Simulation summary

| Crystal | Space group | Case | Functional | Remark | Result |
|---|---|---|---|---|---|
| bare β-Si3N4(0001) | - | C atom (in CHO; bonded to H and O, and to N of the surface) of reacted HCOOH (split into OH (on Si) and CHO (on N and Si)), coverage 0.67 per nm² | r2SCAN on r2SCAN+rVV10 geometries | the surface is metastable, as it has a lower form; other products may be lower; less sure, as electrons probably drifted into a level that the hole pulls down | Bader charge of C with the core hole (hole charge included) 0.14 e; core-hole-induced increase in the adsorbate's Bader electron count (overestimates CT) 1.38 |
| non-crystalline In–Ga–Zn oxide with [In]:[Ga]:[Zn] = 3:2:1 | - | 12 non-hydroxyl O atoms (those within 4 Å of the defect) at interstitial H (charge -1; as a hydroxyl; nearest metals Ga at 2.3 Å, Ga at 2.6 Å, Zn at 2.6 Å, Ga at 2.7 Å and In at 2.9 Å) | DFT (r2SCAN) | not checked against measurements; a learned potential made the glass; it may ionize in a larger cell; metals trap two of the electrons, and in HSE06 such forms are almost never as stable as charge +1; without the cell's charged background, about 0.2 eV higher per unit of positive charge | mean initial-state chemical shift in O 1s binding energy with respect to the same sites in the defect-free host -0.05 eV |
| ZnO | P6$_{3}$mc | wurtzite, uniaxial strain perpendicular to the (0001) plane, in-plane lattice parameters fixed | DFT (r2SCAN) | - | minimum eigenvalue of the acoustic tensor at 12% tensile strain 30.5 GPa |
| bcc W Σ5 (310)[001] symmetrical tilt grain boundary containing O | - | interstitial dopant, areal concentration 1.26×10¹⁸ m⁻² | PBEsol + spin-orbit coupling + Landauer transport | the same calculation in r2SCAN missed its lab check on pure metals' clean boundaries; may not be converged | increase in resistance-area product over the clean boundary 0.22 fΩ m²; resistance-area product 1.46 fΩ m²; mean electron reflectivity 54.0 %; Landauer conductance per unit area 0.3707 ×10¹⁵ S/m² |